Calculated properties

| Crystal | Space group | System | Theory | Remark | Result |
|---|---|---|---|---|---|
| exchange reaction TiH₃F(g) + SiH₄(g) → TiH₄(g) + SiH₃F(g) | - | - | ωB97X-D3(BJ) | - | reaction entropy at 298 K and 1 bar 0.4 J/(mol K); zero-point contribution to the reaction enthalpy -3.6 kJ/mol |
| amorphous indium gallium zinc oxide with an atomic ratio of In:Ga:Zn = 2:1:3 | - | Ga atom (bonded to 4 O; 3.82 Å from the defect) at an O vacancy (charge 0; the missing O was bonded to 1 In and 2 Zn; nearest metals Zn at 1.2 Å, In at 1.8 Å, Zn at 2.5 Å, Zn at 3.3 Å and Zn at 3.3 Å) | DFT-r2SCAN | not checked against measurements; a learned potential made the glass; with the core hole its sign may differ | initial-state Ga 1s binding-energy shift (relative to its element's mean in the defect-free film) 0.05 eV; initial-state Ga 1s binding-energy shift (relative to the same atom without the defect) 0.04 eV |
| gaseous P(OEt)2 | - | name: diethoxophosphorus | binary-encounter-Bethe (BEB) theory on G0W0 levels//ωB97X-D3(BJ) | not checked against measurements | total electron-impact ionization cross section at 50 eV 17.2 Å²; total electron-impact ionization cross section at 70 eV 18.4 Å²; total electron-impact ionization cross section at 100 eV 18.0 Å²; total electron-impact ionization cross section at 200 eV 14.5 Å²; total electron-impact ionization cross section at 500 eV 8.56 Å²; total electron-impact ionization cross section at 1000 eV 5.20 Å² |
| wurtzite zinc(II) oxide | P6₃mc, No. 186 | lithium atom occupying a zinc lattice site adjacent to a lithium atom occupying a zinc lattice site, most stable configuration of each charge state | DFT-HSE06 | not checked against measurements | change in formation energy at a hydrostatic volume change of -1.5% (charge -1, Fermi level at the valence band top) -50 meV; change in formation energy at a hydrostatic volume change of +1.5% (charge -1, Fermi level at the valence band top) 32 meV; change in formation energy at -2% biaxial strain in the (001) plane (charge -1, Fermi level at the valence band top) -113 meV; change in formation energy at +2% biaxial strain in the (001) plane (charge -1, Fermi level at the valence band top) 35 meV; change in formation energy at -1% strain under uniaxial stress along [100] in the most favourable orientation (charge -1, Fermi level at the valence band top) -33 meV; change in formation energy at +1% strain under uniaxial stress along [100] in the most favourable orientation (charge -1, Fermi level at the valence band top) -9 meV |
| 3C-SiC | F-43m | Cu on Si's site, 3C polytype, charge -2, spin 1/2, about C1 symmetry, nucleus: C with 3 Si at 1.80 to 1.83 Å and 1 Cu at 2.03 Å, 2.03 Å from the atom with the most spin | DFT-HSE06 | - | isotropic ¹³C hyperfine coupling a 17.2 MHz; axial ¹³C hyperfine coupling b (A∥ = a + 2b) 7.80 MHz; net spin on the atom (in its Voronoi cell) 0.075 electrons; net s spin on the atom (in its PAW sphere) 0.004 electrons; net p spin on the atom (in its PAW sphere) 0.040 electrons |
| the aqueous conversion of [Pb(C2H7NO)2(H2O)]²⁺ (roughly square pyramidal, singlet, ligand bound by 2 alcohol OH and 2 amine N, protonated at coordinated alcohol O ×2) to [Pb(C2H7NO)2(H2O)2]²⁺ (square pyramidal, singlet, ligand bound by 1 alcohol OH and 2 amine N, protonated at alcohol O and coordinated alcohol O) | - | balanced by liquid water; ligand, in any protonation state: ethanolamine | r²SCAN-D4/SMD//B3LYP-D4 with no outer waters | not checked against measurements | standard Gibbs energy change at 25 °C 17.6 kJ/mol |
| clean (0001) face of α-phase Al₂O₃ | - | band of the Si-O stretch of O bonded to three Al and Si (mixed with the symmetric Al-O stretch of O bonded to three Al and Si; one mode per cell) at the reacting site after the step SiMe2(NMe2)2 → SiMe2(NMe2)* + NMe2*, slab model with a cell area of 1.4 nm² | DFT-PBEsol | such values missed their lab check in r2SCAN+rVV10; other bonds also changed, which the equation doesn't show; the product may have lower forms | harmonic wavenumber 758 cm-1 |
| silicon-I | - | gallium on a lattice site adjacent to sulfur on a lattice site, charge 0, spin 1/2, about C3v symmetry, nucleus: Si with 4 Si at 2.36 to 2.37 Å, 5.88 Å from the atom with the most spin, mean of 6 alike | DFT-HSE06 | probably depends on the cell's size; the isotropic part lacks core polarization | principal ²⁹Si hyperfine value (smallest in size) -18.4 MHz; principal ²⁹Si hyperfine value (middle in size) -18.6 MHz; principal ²⁹Si hyperfine value (largest in size) -20.0 MHz |
| Si-H bond cleavage of cluster Si(CH₃)₃-H (H-rich SiC or SiCO model) by HF₂⁻(aq) | - | adduct-free direct pathway, 1 M etchant, 3 added explicit waters | ωB97M-V/C-PCM//B3LYP-D4 | this method missed its lab check | Gibbs energy barrier at 25 °C (largest rise from the reactants or any minimum reached first) 102.4 kJ/mol; log10 of the Eyring rate per bond in s⁻¹ (25 °C, 1 mol/L of etchant) -5.1 |
| clean Ru(0001) surface | - | band of the Ti-N stretch of N bonded to two C and Ti (one mode per cell) at the reacting site after the step Ti(NMe2)4 → Ti(NMe2)3* + NMe2*, slab model with a cell area of 1.0 nm² | r²SCAN+rVV10 | such values missed their lab check in r2SCAN+rVV10; the product may have lower forms | harmonic wavenumber 561 cm-1; harmonic wavenumber with D in place of H 510 cm-1 |
| NiAl | Pm-3m | free-standing 1.92 nm diameter [111] nanowire, 122 atoms per repeat, as Al61Ni61 | DFT-r2SCAN | - | mean change in bond length on relaxing from the ideal cut -0.7 %; largest distance between nuclei across the wire 18.4 Å |
| bare Re(0001) | - | ordered monolayer of the amine C8H19N (R-NH2 → RNH2*, R = octyl), 3.81 molecules per nm², 1 per cell | r²SCAN+rVV10 on rev-vdW-DF2 geometries | this kind of calculation missed its lab check; such changes were mostly too negative | change in work function on coating -2.73 eV |